Calculated properties

With PBEsol on r²SCAN+rVV10 geometries, we obtain for an isolated slab with 6 metal-atom layers built from bulk ferroelectric Pca21 ZrO2 in the (001) orientation (polar axis c, 1×2 cell, with 2 × (OH⁻ added on the positive face and H⁺ added on the negative face), doped with 2 Sc for Zr and 1 O vacancy per 53 Å² cell, dopants in the middle layers) (remark: not checked against measurements; the doped film is only metastable; includes a lasting rearrangement of the host; includes a rearrangement of a face) a Sc dopant solution energy vs. bixbyite Sc2O3 taken in and monoclinic ZrO2 expelled of 0.128 eV per Sc.

With r²SCAN on r²SCAN+rVV10 geometries, we obtain for a freestanding (0001)-oriented α-Al2O3 (corundum structure, R-3c) film 7 cation layers thick (indexed on a 4.8 × 4.8 × 13.0 Å cell, 2×2 cell, bare, doped with 1 Sc for Al per 78 Å² cell, dopants in the outermost cation layer) (remark: not checked against measurements) a solution energy (taking up bixbyite Sc2O3 and giving off corundum) of 0.465 eV per Sc and a vacuum-level step change ΔΔE_vac (doped minus undoped, dopant side minus opposite side) of -0.93 eV.